r2SCAN+U gives Zr2VO5 (#9) a shear modulus of 65 GPa and a Young's modulus of 171 GPa. r2SCAN+rVV10 gives AgGeSb2 (#6) a density of 7.05 g/cm³, an energy above competing phases of 62 meV/atom, a cohesive energy of 3.14 eV/atom and a states at Fermi level of 0.16 per eV per atom. r²SCAN gives Mn22CoB6 (#5) a shear modulus of 106 GPa and a Young's modulus of 246 GPa. r2SCAN+U gives YCoMnF7 (#19) a formation energy of -3.4 eV per atom. r²SCAN gives Mo3C2 (#164) a calculated band gap of 0.0 eV. When Mo3C2 (complex hexagonal, P63/mmc) is measured, the band gap is 0 eV (a metal, no gap). r²SCAN gives ScFeCo (#74) a shear modulus of 65 GPa and a Young's modulus of 168 GPa. r2SCAN+rVV10 predicts that MgGa2TiO6 (#13) has a density of 4.91 g/cm³, an energy above competing phases of 16 meV/atom and a cohesive energy of 5.70 eV/atom. r2SCAN with spin-orbit coupling in second variation predicts that Fe2OsAl (#131) has an orbital moment of the most magnetic atom in r2SCAN of 0.079 μB. r²SCAN predicts that ScIrH6 (#166) has a shear modulus of 42 GPa and a Young's modulus of 109 GPa. r²SCAN gives ScNbN2 (#160) a magnetic moment of 0.0 μB per atom. r2SCAN+rVV10 gives the (0001) surface of Th4AuAs3 (R-3m) a surface energy of 1.6 J/m². r²SCAN gives RbBaLuSeO6 (#216) a bulk modulus of 146 GPa.